Computed values

crystal & symmetry & method & remark & energy of formation [eV per atom] \\
\hline
Al1 N4 Sc1 Y2 & R3m, #160 & DFT (PBE) & doubtful: it includes the strain energy of another functional's geometry & -1.54 \\